Simulation summary

crystal, symmetry, case, functional, remark, result
low-density amorphous InGaZnO4 (4.75 g/cm³), -, "In atom (bonded to 5 O; 2.74 Å from the defect) at interstitial H (charge -1; as a hydroxyl; nearest metals In at 2.7 Å, In at 2.8 Å, In at 2.8 Å, Ga at 2.8 Å and Ga at 2.9 Å)", LAK on r2SCAN geometries, "such values missed their lab check, which had only other elements; a learned potential made the glass; it may ionize in a larger cell; metals trap two of the electrons, and in HSE06 such forms are almost never as stable as charge +1; includes a lasting rearrangement of the glass", ¹¹⁵In quadrupolar coupling constant C_Q -382 MHz
an isolated pair of neutral Ag and Hg atoms, -, "lowest electronic state found, classical scattering by the repulsive part of the potential, by centre-of-mass energy", scalar-relativistic MP2, not checked against measurements, diffusion cross-section Q⁽¹⁾ at E = 100 eV 5.77 Å²
"borophosphosilicate glass (Si28B6P4O75, B:P:Si = 3:2:14)", -, "reaction B-O + HF → B-F + H-O of one molecule with one B-O bond, at one 1.36 Å bond picked as typical, with the attacked B bonded to 3 O, and the leaving O to 1 B and 1 Si at an angle of 124° to the bond", r2SCAN+rVV10, "barely checked against measurements; the glass is a bond-switching model; probably about 0.2 eV too low, to judge by coupled cluster on molecules; the attacked bond doesn't fully break", E(TS) − E(free molecule) − E(empty glass) 0.79 eV; activation barrier ΔE‡ referenced to the molecule's most stable precursor state at the bond 1.25 eV
amorphous In-Ga-Zn-O (In:Ga:Zn = 4:1:1), -, "Zn atom (bonded to 4 O; 3.37 Å from the defect) at an O vacancy holding two H (charge +2; as one H on metal and a hydroxyl; the missing O was bonded to 2 In, 1 Ga and 1 Zn; nearest metals In at 1.6 Å, Ga at 2.4 Å, In at 2.5 Å, Zn at 2.8 Å and In at 3.7 Å)", r²SCAN, "not checked against measurements; a learned potential made the glass; without the cell's charged background, about 0.2 eV higher per unit of positive charge; with the core hole its sign may differ", "Zn 1s binding energy shift in the initial-state approximation, relative to the Zn mean in the pristine film 0.24 eV; initial-state contribution to the Zn 1s binding energy shift, referenced to the same atom with no defect present -0.02 eV"
neon–rhenium neutral-atom pair in isolation, -, "lowest electronic state found, relative to the separate atoms", scalar-relativistic Hartree-Fock, "not checked against measurements; lacks spin-orbit coupling, which matters here", interaction energy at a separation of 1.5 Å 11.37 eV; interaction energy at a separation of 1.6 Å 7.753 eV; interaction energy at a separation of 1.8 Å 3.856 eV; interaction energy at a separation of 2 Å 2.110 eV; interaction energy at a separation of 2.2 Å 1.242 eV; interaction energy at a separation of 2.4 Å 0.759 eV
the reaction MoCp(CO)2(NO)* → MoCp(CO)2* + NO* on Mo(110) precovered with 1.7 (Cp) per nm², -, 1.75 nm² cell, optB88-vdW//rev-vdW-DF2, "the same calculation in rev-vdW-DF2 missed its lab check on clean surfaces' barriers; the barrier may be too high, as the path starts above the reactants' lowest state; the clean surface's value is doubtful", difference in gas-referenced transition-state energy between the covered and clean surfaces (covered − clean) -0.02 eV
a-InZnO (In:Zn = 1:1), -, "In atom (neighbours O at 2.04, 2.05, 2.06 and 2.20 Å; nearest metal In at 3.05 Å; 2.26 Å from the defect) at an O vacancy (charge +1; the missing O was bonded to 4 In; nearest metals In at 2.1 Å, In at 2.3 Å, In at 2.4 Å, In at 2.4 Å and Zn at 3.3 Å)", LAK on r2SCAN geometries, a learned potential made the glass; it may ionize in a larger cell; this form is never the stable one in HSE06, s-channel spin population in the atom's projector augmented-wave sphere 0.018 electrons; p spin population ρp inside the atom's PAW sphere 0.015 electrons; net spin of d character in the atom's projector augmented-wave sphere 0.007 electrons
"freestanding ZrO2 membrane with (-111) faces and 6 cation layers, derived from the monoclinic P21/c polymorph", -, with 2 H2O taken up on each face per 44 Å² cell, r2SCAN+rVV10, not checked against measurements, percent change in the distance between cation planes 1 and 2 with respect to the bulk (counting inward from each surface and averaging the two) 0.2 %; percent change in the distance between cation planes 2 and 3 with respect to the bulk (counting inward from each surface and averaging the two) 0.3 %; percent change in the distance between cation planes 3 and 4 with respect to the bulk (counting inward from each surface and averaging the two) 0.3 %
amorphous In-Ga-Zn-O (In:Ga:Zn = 3:1:1), -, "In atom (with a share of the trapped electrons; neighbours O at 2.21, 2.27, 2.40 and 2.50 Å; nearest metal Zn at 2.63 Å; 2.54 Å from the defect) at interstitial H (charge -1; as a hydroxyl; nearest metals In at 2.5 Å, Zn at 2.7 Å, In at 2.7 Å, In at 2.8 Å and Zn at 3.1 Å)", r²SCAN, "a learned potential made the glass; it may ionize in a larger cell; metals trap two of the electrons, and in HSE06 such forms are almost never as stable as charge +1", increase in s-electron count within the atomic sphere relative to the same atom without the defect 0.24
amorphous In-Ga-Zn-O (In:Ga:Zn = 5:1:6), -, "O atom (bonded to 3 In at 2.10 to 2.17 Å), defect-free, quenched sample 4", LAK on r2SCAN geometries, such values missed their lab check; a learned potential made the glass, NQCC C_Q for ¹⁷O 3.27 MHz
reaction C5H6* → C5H5* + H* on the Si-terminated NiSi2(111) surface, -, -, rev-vdW-DF2, -, "dTS(C-H), breaking bond 1.33 Å; abs(ν_imag) at the TS, rigid slab 657 cm-1; net charge on the adsorbate at the saddle point (Bader partitioning) -0.32 e; zero-point energy contribution to the forward activation barrier -0.20 eV"
surface dissociation step SiClF3* + * → SiF3* + Cl* on Co/Si-terminated CoSi(100), -, -, RPBE//rev-vdW-DF2, "DFT didn't follow the whole path; the reactant is unbound in this method, so this means little", barrier height from the adsorbed reactant to the transition state 0.56 eV
near-interface Zn vacancy with added H in an amorphous HfO2/amorphous InGaZn4O7 stack, -, 2.2 Å into the amorphous InGaZn4O7 from interface 1, TASK, one site in one model; the glass itself may hold the carrier; the passivant doesn't stay bonded at the defect; the defect moves or rebonds away from this site; includes a wider rearrangement of the stack; its depth differs with its charge; the same calculation in HSE06 missed its lab check, +2/-1 CTL referenced to the VBM of amorphous InGaZn4O7 0.39 eV
reaction SiH3SiH2* → SiH3* + SiH2* on Ru/Si-terminated CsCl-type RuSi(110), -, -, r2SCAN+rVV10//rev-vdW-DF2, not checked against measurements; a bond is so stretched that an adsorbate may be little more than its pieces, ΔE of reaction with adsorbates at infinite separation 0.28 eV
PbZrO3, Pbam, "Ta at the Pb position, on the 4h site with 8 O neighbours at a mean 2.73 Å", DD-RSH-CAM, this charge state isn't settled, "minimum Ta–O interatomic distance in charge state +3 1.93 Å; Ta off-site displacement, q = +3 0.48 Å; minimum Ta–O interatomic distance in charge state +1 1.93 Å; Ta off-site displacement, q = +1 1.46 Å"
N on O's site in amorphous In-Ga-Zn oxide (In:Ga:Zn = 1:1:4), -, "at an O site originally bonded to Zn at 1.97 Å, Zn at 1.97 Å, In at 2.08 Å, In at 2.48 Å", DD-PBE0, "a learned potential made the glass; not checked against measurements, and a related check on crystals missed; a single hole may be bound too weakly; one site in one model", effective correlation energy U_eff -0.25 eV
C, Fd-3m, "B on C's site next to B on C's site, in its lowest form at each charge", HSE06, the pair may not be bound, "transition level ε(1-/2-) measured from the VBM 2.75 eV; pressure coefficient of ε(-1/-2) − EV 0 meV/GPa; d(EC − ET)/dp, -1/-2 level 6 meV/GPa"
gas-phase dissociative ionization e⁻ + Al(nPr)Cl → AlCl⁺ + nPr + 2 e⁻, -, -, PBE0-D3(BJ)//ωB97X-D3(BJ), not checked against measurements, thermodynamic threshold (T = 0 K) 10.50 eV
"metal–insulator–metal stack of o-Hf0.5Zr0.5O2 and two W(001) contacts, enriched in oxygen by 6.0 atoms per nm²", -, O atom (bonded to 1 W at 1.92 Å and 2 Zr at 2.09 Å; 1.7 Å into the orthorhombic Hf0.5Zr0.5O2 from the electrode's outer plane that the polarization points towards) in a stack, PBEsol ΔSCF on r2SCAN geometries, "atoms' shifts narrowly missed their lab check; one small model of the interface; the stack has a lower, rebuilt form; the shift's zero is unsure by a few tenths of an eV", O 1s core-level shift relative to the mean binding energy in orthorhombic Hf0.5Zr0.5O2 3 to 5.5 Å from the metal -0.29 eV; initial-state part of the O 1s shift (relative to the mean line 3 to 5.5 Å from the metal in the orthorhombic Hf0.5Zr0.5O2) 0.17 eV; final-state (screening) part of the O 1s shift (relative to the mean line 3 to 5.5 Å from the metal in the orthorhombic Hf0.5Zr0.5O2) -0.46 eV
ZrCp(NMe2)3 adsorbed on bare RuAl(110), -, "coverage 1.00 per nm², intact", r2SCAN+rVV10, this method missed its lab check, adsorption energy (negative if bound) -3.02 eV
one Kr atom on suspended graphene with a hexagonal hexavacancy whose 6 edge carbons are substituted with N, -, -, HSE06-D3(BJ) on r2SCAN+rVV10 geometries, "r2SCAN+rVV10 missed its lab check on the few such cases measured; partly strain, at r2SCAN+rVV10's lattice constant", ΔETS for permeation (vs. free gas) 1.10 eV; energy difference between the permeation transition state and the physisorbed state 1.30 eV
(0001) surface of ruthenium carrying 1.0 F per nm² on the terrace, -, "etch step *RuOF + *F → RuOF2(g) (the Ru is an adatom, and takes F from the terrace), 1.01 nm² cell", transition-state theory on rev-vdW-DF2//r2SCAN+rVV10, not checked against measurements; its electronic state is in doubt; the products lie above the transition state, log10 of the first-order rate constant k (s⁻¹) for crossing the barrier at 25 °C 5.4; log10 of the first-order rate constant k (s⁻¹) for crossing the barrier at 250 °C 8.5; log10 of the first-order rate constant k (s⁻¹) for crossing the barrier at 600 °C 10.1
bare TiN(100), -, "WF6 adsorbed, 1.16 nm² cell", r2SCAN+rVV10, -, nearest-neighbor distance from the molecule's W to surface N 2.05 Å; nearest-neighbor distance from the molecule's F to surface Ti 2.03 Å; maximum fractional increase in the molecule's W-F bond length upon adsorption 13 %; sum of the Bader net atomic charges over the adsorbed molecule -1.38 e
monoclinic Ga2O3, -, "Cr at the Ga position, on the Ga site with 4 O neighbours at a mean 1.84 Å, net spin 0 μB at charge +3 and 1 μB at charge +2", HSE06, such values missed their lab check, full width at half maximum of the emission band at 0 K for electron capture at charge +3 0.57 eV
hydrolysis of the Si–F bond in SiH2(SiH3)–F (a cluster model of halogen-etched silicon) in aqueous solution, -, "3 further explicit waters, in pure water, associative path", LC-ωPBE-D3(BJ)/SMD//B3LYP-D4, this method missed its lab check; the change with temperature is unreliable, per-bond log10 TST rate (rate in s⁻¹) in water alone at T = 80 °C 2.4; per-bond log10 TST rate (rate in s⁻¹) in water alone at T = 160 °C 2.8
tetragonal (P4mm) KNbO3(001) sandwiched between SrO-terminated SrRuO3(001) electrodes under short-circuit conditions, -, "17 cation planes thick, ending in NbO2, cubic perovskite SrRuO3 strained to fit the film, abrupt single-domain model, at the interface that the polarization points away from", r2SCAN+rVV10, not checked against measurements, areal density of Nb(film)–O(electrode) contacts 6.3 per nm²; d_min(Nb_film–O_electrode) 2.00 Å; average length of interfacial contacts between Nb atoms of the film and O atoms of the electrode 2.00 Å; areal density of O(film)–Sr(electrode) contacts 25.4 per nm²; d_min(O_film–Sr_electrode) 2.84 Å; average length of interfacial contacts between O atoms of the film and Sr atoms of the electrode 2.84 Å
monoclinic HfO2, P2_1/c, "S at the O position paired with an O interstitial, charge -2, on the O site with 3 Hf at 2.04 to 2.14 Å", r²SCAN, such values missed their lab check, "initial-state chemical shift of the oxygen 1s binding energy for one atom 1.4 Å from the centre of the defect, referenced to the perfect lattice -1.22 eV; initial-state chemical shift of the oxygen 1s binding energy for one atom 2.5 Å from the centre of the defect, referenced to the perfect lattice -0.61 eV; initial-state chemical shift of the oxygen 1s binding energy for one atom 2.7 Å from the centre of the defect, referenced to the perfect lattice -0.31 eV; initial-state chemical shift of the oxygen 1s binding energy for one atom 2.8 Å from the centre of the defect, referenced to the perfect lattice -0.26 eV; initial-state chemical shift of the oxygen 1s binding energy for one atom 3.1 Å from the centre of the defect, referenced to the perfect lattice -0.63 eV; initial-state chemical shift of the oxygen 1s binding energy for one atom 3.2 Å from the centre of the defect, referenced to the perfect lattice -0.75 eV"
gas-phase dissociative ionization e⁻ + SnMeI2 → SnMeI⁺ + I + 2 e⁻, -, -, ωB97M-V//ωB97X-D3(BJ), not checked against measurements, thermodynamic threshold (T = 0 K) 9.62 eV
cristobalite-like GeSe2, I-42d, Ti at the Ge position, HSE06, less sure for a partly filled d or f shell; a charge may not be stable; the host's gap may be too narrow; this method missed its lab check, transition level ε(1-/2-) measured from the VBM 2.19 eV; transition level ε(1-/2-) measured down from the CBM 0.28 eV
cubic BP, -, "Sb at the P position, neutral", PBEsol (partly with r2SCAN force constants) + T-matrix and Boltzmann transport, the same calculation in r2SCAN missed its lab check, "defect concentration giving ΔκL/κL,0 = −10% at 300 K 9.9e+17 cm^-3; defect concentration giving ΔκL/κL,0 = −50% at 300 K 2.7e+19 cm^-3"
single CO molecule on freestanding monolayer h-BN with a pore formed by removing one N atom and its three neighbors and replacing the 6 edge atoms with O, -, in its physisorption well, HSE06-D3(BJ) on r2SCAN+rVV10 geometries, -, calculated Γ-point energy gap Eg in a supercell with 68 sheet atoms 5.87 eV
amorphous In-Ga-Zn-O (In:Ga:Zn = 2:2:1), -, "Zn atom (bonded to 4 O; 4.00 Å from the defect) at interstitial H (charge -1; as a hydroxyl; nearest metals Ga at 2.3 Å, In at 2.4 Å, In at 2.4 Å, Zn at 2.5 Å and Ga at 2.5 Å)", LAK on r2SCAN geometries, "such values missed their lab check; a learned potential made the glass; it may ionize in a larger cell; metals trap two of the electrons, and in HSE06 such forms are almost never as stable as charge +1", C_Q (e²qQ/h) of ⁶⁷Zn -23.9 MHz